* Ca2Rh intermetallic [I4/mmm]: PBEsol volume 26 Å³ per atom
* tungsten selenide (W5Se2) [I4/mmm]: rVV10 volume 18 Å³ per atom